{"formula": "zinc oxide", "case": "Na–Ag complex (Na_{Zn}–Ag_{Zn}), charge -1, spin 1/2, about Cs symmetry, nucleus: Zn with 4 O at 1.92 to 1.98 Å, 3.11 Å from the atom with the most spin, mean of 2 alike", "xc": "PBEsol on HSE06 geometries", "remark": "sensitive to the k-mesh", "⁶⁷Zn electric quadrupole coupling e²qQ/h [MHz]": -10.9, "spin density integrated over the atom's Voronoi cell [electrons]": 0.008}
{"formula": "IGZO", "sg": "No. 10", "case": "vacancy–Zn complex (V_{O}–Zn_{Ga}), Ga and Zn ordered in rows, charge 0, spin 1/2, on the O site with 2 Ga and 2 Zn at a mean 1.99 Å, about Cs symmetry, nucleus: Zn with 4 O at 1.97 to 2.21 Å, with the most spin, mean of 2 alike", "xc": "DD-PBE0 on HSE06 geometries", "remark": "this charge is never the stable one", "⁶⁷Zn electric quadrupole coupling e²qQ/h [MHz]": 26.3, "spin density integrated over the atom's Voronoi cell [electrons]": 0.215}